Calculated properties

With r2SCAN meta-GGA, we obtain for BaVRuO$_{6}$ (P312) (remark: not the ground state) a magnetic moment per atom of 0.33 μB/atom.
Calculations on RuPd$_{5}$GeSi$_{2}$ (Amm2) with PET-OMAD-S (machine-learned potential) (remark: without LO-TO splitting) yield a highest phonon wavenumber at q = 0 (without LO–TO splitting) of 382 cm⁻¹.
With DFT (PBEsol), we obtain for a (100)-oriented surface of ordered BaS$_{0.2}$Se$_{0.8}$ (Immm) (6.9 Å film) a γ$_{surf}$ of 0.73 J/m².
Calculations on a (100)-oriented surface of Ca$_{2}$Pt$_{2}$In (C2/c) (14.5 Å film) with MACE-MPA-0 (machine-learned potential) yield a γ$_{surf}$ of 0.85 J/m².
With DFT (PBEsol), we obtain for a (100)-oriented surface of MgCd$_{2}$S$_{2}$Se (Imm2) (8.3 Å film) an E$_{vac}$ − E$_{VBM}$ of 6.13 eV.
With r2SCAN meta-GGA, we obtain for a (11$\bar{2}$0)-oriented film of Ba$_{2}$AgSi (about 9 Å thick (on the ordered crystal's own axes), with Au for the outermost Ag) an E$_{vac}$ − E$_{F}$ of 2.43 eV.
With r2SCAN meta-GGA, we obtain for Pt2Si3 (P63/mmc) a DOS within ~0.4 eV of E$_{F}$ of 0.262 states/eV per atom.
Calculations on the neutral point defect Vac$_{Se}$ (site 6 of 6) in a sheet of ordered Hf$_{0.75}$Zr$_{0.25}$S$_{0.5}$Se$_{1.5}$ (36-atom cell) with HSE06 hybrid DFT yield an E$_{vac}$ − E$_{VBM}$ of 4.71 eV.
With HSE06 hybrid DFT, we obtain for the (010) surface of Cr2Ag2SbS6 (C2/m) (16.1 Å film) a magnetic moment per atom of 0.45 μB/atom.
Calculations on the (010) surface of Ga2AlP2Sb (Cm) (6.0 Å film) with r2SCAN meta-GGA yield an electron affinity of 4.92 eV.
With optB86b-vdW, we obtain for CaB$_{2}$NbO$_{6}$ (R$\bar{3}$) a DOS within ~0.4 eV of E$_{F}$ of 0.699 states/eV per atom.
Calculations on a (010)-oriented surface of BeHg$_{4}$Te$_{5}$ (Cm) (8.9 Å film) with r2SCAN+D4 yield an electron affinity of 4.05 eV.